Calculated properties

Q: What does r²SCAN+rVV10 give for a cubic ScPt3(110)/zinc-blende AgI(110) junction (remark: this method failed a lab check: work of separation)?
A: The ideal work of separation is 1.63 J m⁻².

Q: What does r²SCAN with hybrid band edges give for amorphous MgTiO3 on Si (remark: a learned potential made the glass; this method failed its lab check)?
A: The conduction-edge offset (MgTiO3 minus Si) is 0.495 eV and the valence-edge offset (barrier for holes from Si into MgTiO3) is 3.624 eV.

Task: estimate the r²SCAN+rVV10 with HSE06 band edges result for the Ta2O5(110)/Pb(111) interface.
Answer: electron barrier height 1.93 eV

Q: What does r²SCAN+rVV10 with HSE06 band edges give for monoclinic B4C(010) on cubic PbSe(100)?
A: The E_v(B4C) - E_v(PbSe) is -1.34 eV.

Task: estimate the r²SCAN+rVV10 result for TiN(001) on CdF2(110) (fluorite structure) (remark: this method failed a lab check: a work of adhesion's change between two substrates).
Answer: ideal work of separation 1.62 J m⁻², W_adh (upper limit 2 × metal surface energy) 1.62 J m⁻² and Young's contact angle 95 deg

Q: What does r²SCAN+rVV10 give for TiS2/single-layer BiOBr?
A: The unrelaxed work of adhesion is 0.220 J m⁻², the height of the monolayer above the substrate surface is 3.316 angstrom, the work function Φ of the contact is 5.973 eV and the shift of the vacuum level caused by the 2D overlayer is -0.116 eV.

Task: estimate the r²SCAN+rVV10 result for an α-Ta(110)/α-SeO2(100) junction (remark: this method failed a lab check: work of separation).
Answer: ideal work of separation 6.58 J m⁻²

Q: What does HSE06 + SOC give for the Zn0.5625Mg0.4375S0.1875Se0.8125–GaAs0.1875P0.75Sb0.0625 heterointerface, (110) orientation, at the in-plane lattice constant of Ge (remark: this method failed a lab check: barrier for electrons)?
A: The E_c(GaAs0.1875P0.75Sb0.0625) - E_c(Zn0.5625Mg0.4375S0.1875Se0.8125) is -0.076 eV.